Calculated properties

Ta2WS5Se in Cm, N substituting for S (site 3 of 3), 1 in 20; optB88-vdW (remark: doubtful: it includes the strain energy of another functional's geometry); ΔE_sub 1.3 eV
TiTa2NbC4 in P4mm, Mo substituting for Ta (site 1 of 2), 1 in 8; optPBE-vdW (remark: doubtful); ΔE_sub 1.4 eV
trigonal LaPdZn in P31m, #157, hafnium substitutional on lanthanum, 1 out of 9; PBEsol; ΔE_sub 0.8 eV
tetragonal CuHg₂GaSe₄ in I4̄2m, #121, sodium substitutional on mercury, 1 out of 8; MACE-MPA-0 (machine-learned potential); ΔE_sub -1.5 eV
cubic LaScAl₄ in F4̄3m, #216, zirconium substitutional on scandium, 1 out of 4; r2SCAN; ΔE_sub 0.0 eV
tetragonal La₁₂AgAl₃ in P4/mmm, #123, gallium substitutional on aluminum (site 2 of 2), 1 out of 6; PBEsol; ΔE_sub -0.3 eV
tetragonal Ag₃Al₅ in P4̄m2, #115, palladium substitutional on silver (next to 4 Ag and 8 Al), 1 out of 12; PBEsol; ΔE_sub -1.4 eV
In2GaAs2Sb in I-4m2, Cd substituting for In, 1 in 10; PBEsol; ΔE_sub 0.5 eV
Y3Fe2Ge7 in P2/m, Sb substituting for Ge (site 4 of 4), 1 in 14; PBEsol; ΔE_sub 0.5 eV
rhombohedral BaCa₂LaAg₄ in R3̄m, #166, potassium substitutional on barium, 1 out of 4; PET-OMat-S (machine-learned potential); ΔE_sub 0.9 eV
cubic ScTaCr₄ in F4̄3m, #216, hafnium substitutional on scandium, 1 out of 4; HSE06; ΔE_sub -0.7 eV
Nb₂AlC MAX phase in P6₃/mmc, #194, tin substitutional on aluminum, 1 out of 8; PBEsol; ΔE_sub 0.1 eV
tetragonal Cs₅Hg₁₉ in I4/m, #87, gold substitutional on mercury (4-fold site), 1 out of 19; r2SCAN; ΔE_sub 0.0 eV
hexagonal BeLa₃AlS₇ in P6₃, #173, tin substitutional on aluminum, 1 out of 4; r2SCAN; ΔE_sub 3.1 eV
rhombohedral Mn₄CrSe₈ in R3̄m, #166, cadmium substitutional on manganese (site 1 of 2), 1 out of 8; LDA (remark: doubtful: it includes the strain energy of another functional's geometry); ΔE_sub 2.9 eV
monoclinic CdZn₂S₃ in Cm, #8, aluminum substitutional on cadmium (site 2 of 2), 1 out of 6; r2SCAN+D3(BJ)-ATM; ΔE_sub 0.4 eV